compound, symmetry, method, magnetic moment per atom [Bohr magnetons per atom]
Pd4Ni4Pt, I4/mmm, DFT (PBEsol), 0.5
CoCuO4, "I41md, #109", HSE03, 0.4
CaCoP2Rh, "I-4m2, #119", DFT (PBEsol), 0.1
AgCo3Cu4, "P2/m, #10", mBEEF, 0.7